* NiBaF4 [Cmc21, orthorhombic]: HSE06 (on a learned potential's structures, which DFT didn't relax again where its forces were small, with any size correction from that potential's own relaxations, and in HSE06's lattice) (remark: here with no correction for the supercell's size) V_F hopping barrier E_mig for the easiest percolating pathway at the HSE06 level 0.289 eV